Calculated properties

orthorhombic Cs<sub>4</sub>Mg<sub>2</sub>Cd<sub>2</sub>As<sub>3</sub>P (No. 42)
functional: LDA
calculated E<sub>g</sub>: 0.66 eV